Computed values

Calculations on a Ga atom (neighbours O at 1.81, 1.81, 1.86 and 1.88 Å; nearest metal Zn at 2.79 Å; 2.4 Å from the defect) at interstitial H (charge +1; as a hydroxyl; nearest metals Ga at 2.4 Å, In at 2.6 Å, Zn at 2.7 Å, Ga at 2.9 Å and Zn at 3.4 Å) in InGaZnO4 in a low-density amorphous state at 5.24 g/cm³ with HSE06 ΔSCF on r2SCAN geometries (remark: not checked against measurements; a learned potential made the glass; without the cell's charged background, about 0.2 eV higher per unit of positive charge) yield a XPS chemical shift ΔEb of the Ga 2p level relative to its mean in the defect-free film of 0.47 eV.